Simulation summary

Crystal	System	Functional	Remark	Energy relative to the polar Pca21 film [meV per formula unit]
monoclinic (P21/c) Hf0.5Zr0.5O2 with Y on 6.25% of the cation sites and compensating vacancies on 1.56% of the O sites	clamped to the polar phase's (001) plane at +3% biaxial strain, in its own lowest orientation, one quasi-random Hf15Zr15Y2O63 cell	r2SCAN+rVV10	not checked against measurements	-93.0
P21/c monoclinic phase of ZrO2 with Ti dopants occupying 6.25% of cation sites	epitaxially strained to the (001) plane of the polar phase at +2% biaxial strain, in its own lowest-energy orientation, single Zr30Ti2O64 SQS	HSE06 on r2SCAN+rVV10 geometries	not checked against measurements	-91.8
P21/c monoclinic phase of ZrO2 with Sc dopants at 6.25% of cation sites and charge-neutralizing O vacancies at 1.56% of sites	epitaxially strained to the (001) plane of the polar phase at 0% biaxial strain, in its own lowest-energy orientation, single Zr30Sc2O63 SQS	LDA	not checked against measurements	-34.3
antipolar orthorhombic (Pbca) HfO2 with Si on 6.25% of the cation sites	clamped to the polar phase's (111) plane at +1% biaxial strain, in its own lowest orientation, one quasi-random Hf30Si2O64 cell	GGA-PBEsol	not checked against measurements	28.1
polar orthorhombic HfO2 (space group Pca2₁)	lattice-matched to the polar phase's (011) plane under 0% biaxial strain, in its own preferred orientation by energy	LDA	not checked against measurements	0.0
monoclinic (P21/c) Hf0.5Zr0.5O2	clamped to the polar phase's (001) plane at +3% biaxial strain, in its own lowest orientation, one quasi-random Hf16Zr16O64 cell	HSE06 on r2SCAN+rVV10 geometries	not checked against measurements	-128.7
Hf0.5Zr0.5O2:Mg (Pca2₁, 3.12% cation-site substitution, 1.56% of O sites vacant for charge balance)	epitaxially strained to the (111) plane of the polar phase at +3% biaxial strain, in its own lowest-energy orientation, single Zr16Hf15MgO63 SQS	GGA-PBEsol	not checked against measurements	0.0
Ba-doped antipolar orthorhombic Pbca ZrO2 with 3.12% Ba on the cation sites and 1.56% charge-compensating O vacancies on the O sites	epitaxially strained to the (001) plane of the polar phase at +2% biaxial strain, in its own lowest-energy orientation, single Zr31BaO63 SQS	HSE06 on r2SCAN+rVV10 geometries	not checked against measurements	-17.8
tetragonal (P42/nmc) ZrO2 with Y on 6.25% of the cation sites and Nb on 6.25% of the cation sites	clamped to the polar phase's (001) plane at 0% biaxial strain, in its own lowest orientation, one quasi-random Zr28Y2Nb2O64 cell	GGA-PBEsol	the same calculation in r2SCAN+rVV10 missed its lab check	18.6
Mg-doped tetragonal (P42/nmc) HfO2 with Mg on 3.12% of cation sites and compensating vacancies on 1.56% of O sites	epitaxially strained to the (001) plane of the polar phase at +1% biaxial strain, in its own lowest-energy orientation, single Hf31MgO63 SQS	r²SCAN	the same calculation in r2SCAN+rVV10 missed its lab check; the tetragonal cell is distorted, and is tetragonal only on average	59.8
Ga-doped antipolar orthorhombic Pbca Hf0.5Zr0.5O2 with 6.25% Ga on the cation sites and 1.56% charge-compensating O vacancies on the O sites	epitaxially strained to the (001) plane of the polar phase at -3% biaxial strain, in its own lowest-energy orientation, single Hf15Zr15Ga2O63 SQS	HSE06 on r2SCAN+rVV10 geometries	not checked against measurements	-68.6
P21/c monoclinic phase of HfO2 with Ca dopants at 3.12% of cation sites and charge-neutralizing O vacancies at 1.56% of sites	epitaxially strained to the (001) plane of the polar phase at -3% biaxial strain, in its own lowest-energy orientation, single Hf31CaO63 SQS	GGA-PBEsol	not checked against measurements	-41.5